Computed values

Formula & Case & Functional & Remark & Result \\
\hline
S substituting for Co at the coincidence interface of B20 CoSi(001) with Ru(0001) & one solute atom per 0.96 nm², with Ru strained 2.5% and -1.4% to fit a 5:15 surface-cell match at 11.6° rotation & PBEsol & not checked against measurements; an idealized interface, with no sites tried inside the Ru; the interface was relaxed in a higher electronic state; the solute relaxes over 1 Å off that site & segregation energy from a substitutional site in bulk CoSi (negative if bound) (most stable site) -3.51 eV \\
S in place of Co at the B20 CoSi(001) ∥ O-terminated α-quartz SiO2(0001) coincidence interface & area per solute 1.54 nm², supercell with 8:7 surface cells, rotation angle 0°, in-plane strains in SiO2 of 2.9% and 1.8% & PBEsol & not checked against measurements; an idealized interface, with no sites tried inside the SiO2; the partner has distorted; the host has moments that may be an artifact; the interface was relaxed in a higher electronic state; the solute relaxes over 1 Å off that site & segregation energy from a substitutional site in bulk CoSi (negative if bound) (most stable site) -5.53 eV \\
Al substituting for Si at the coincidence interface of B20 CoSi(001) with Ti-terminated TiN(111) & substituting on the most open Si site, one solute atom per 1.15 nm², matched at 6:15 surface cells, rotated by 0°, TiN strained by 1.5% and -2.4% & r2SCAN & not checked against measurements; an idealized interface, with no sites tried inside the TiN; the host has moments that may be an artifact; the interface was relaxed in a higher electronic state & segregation energy from a substitutional site in bulk CoSi (negative if bound) -0.17 eV \\
Co substituting for Si at the coincidence interface of B20 CoSi(001) with two sheets of graphene & substituting on the most compressed Si site, one antisite atom per 0.77 nm², matched at 4:15 surface cells, rotated by 15°, graphene strained by 0.8% and -3% & r2SCAN+rVV10 & not checked against measurements; an idealized interface, with no sites tried inside the graphene; the host has moments that may be an artifact; the interface was relaxed in a higher electronic state & segregation energy from a substitutional site in bulk CoSi (negative if bound) -0.32 eV \\
Si substituting for Co at the coincidence interface of B20 CoSi(001) with Ti(0001) & antisite coverage of one per 1.15 nm², surface unit cells matched 6:15, relative rotation 0°, 3.4% and -0.5% strain on Ti & RPBE & not checked against measurements; an idealized interface, with no sites tried inside the Ti; the partner has distorted; a lower, rearranged form isn't counted; the interface was relaxed in a higher electronic state & segregation energy from a substitutional site in bulk CoSi (negative if bound) (most stable site) -2.02 eV \\
Si substituting for Co at the coincidence interface of B20 CoSi(001) with Ta-terminated WC-type TaN(0001) & antisite coverage of 1 per 1.54 nm², lattice matching 8:21 (surface cells), θ = 0°, ε(TaN) = -0.5%, -1.5% & r2SCAN & not checked against measurements; an idealized interface, with no sites tried inside the TaN; the host has moments that may be an artifact; the interface was relaxed in a higher electronic state & segregation energy from a substitutional site in bulk CoSi (negative if bound) (most stable site) -1.99 eV \\
Cl substituting for Si at the coincidence interface of B20 CoSi(001) with bcc Ta(110) & substituting on the most open Si site, one solute atom per 1.15 nm², matched at 6:15 surface cells, rotated by 1°, Ta strained by 2.7% and -3.2% & r2SCAN & not checked against measurements; an idealized interface, with no sites tried inside the Ta; the host has moments that may be an artifact; the interface was relaxed in a higher electronic state & segregation energy from a substitutional site in bulk CoSi (negative if bound) -2.69 eV \\